DFT results

According to r²SCAN+rVV10, ordered W0.75Mo0.25S2 (P-6m2) has a highest phonon frequency of 473 cm-1, a mean phonon frequency of 288 cm-1, a Debye temperature of the mean phonon frequency of 552 K, a widest phonon gap of 45 cm-1, a zero point energy of 53.5 meV/atom and an isochoric specific heat at 298 K of 0.278 J/(g K).
At the r²SCAN level, Ca2ZnSnO5 (Cmc2_1) shows a highest phonon frequency of 695 cm-1, a highest longitudinal phonon frequency at gamma of 694 cm-1, a mean phonon frequency of 323 cm-1, a Debye temperature of the mean phonon frequency of 620 K, a widest phonon gap of 0 cm-1 and a zero point energy of 60.1 meV/atom.